Simulation summary

At the PET-OMat-S (machine-learned potential) level, PdCo3B2 (Fmm2) shows a volume of 9.5 Å³/atom. At the PET-OMat-S (machine-learned potential) level, La₃CuTiSe₇ (#173) (remark: without LO-TO splitting) shows a highest zone-center phonon of 338 cm-1. According to DFT (r2SCAN), PtGe₂ (#58) has a bulk modulus of 128 GPa. According to hybrid DFT (HSE06), Co6Sn5Al (Cmmm) (+1.2% biaxial strain in the (010) plane) has a density of states within about 0.4 eV of the Fermi level of 0.195 states/eV per atom, a spin polarisation near the Fermi level of 15.41 % and a largest spin moment on one atom of 1.195 μB. According to DFT (LDA), W₂TiMoS₈ (#156) has a formation energy of -1.12 eV/atom. At the DFT (r2SCAN) level, Sc₅CuSe₆S₂ (#160) ((0001) biaxial strain, ε = +0.5%) shows an energy relative to the unstrained cell of 0.362 meV/atom and a mean in-plane stress, positive in tension of 0.543 GPa. At the SCAN level, Cu₆ZnGa (#187) shows a calculated band gap of 0.00 eV. According to hybrid DFT (HSE06), NbWMoSe₆ (#156) (remark: doubtful: it includes the strain energy of another functional's geometry) has a formation energy of -0.76 eV/atom.